amorphous InGaZnO4 of low density (5.24 g/cm³), O atom (bonded to 1 Ga and 2 Zn; 3.95 Å from the defect) at an O vacancy (charge 0; the missing O was bonded to 2 In and 2 Zn; nearest metals In at 1.8 Å, In at 2.2 Å, Zn at 2.5 Å and Zn at 2.6 Å) by r2SCAN (remark: such values missed their lab check; a learned potential made the glass) => C_Q(¹⁷O) 4.50 MHz, asymmetry parameter of the nuclear quadrupole interaction 0.63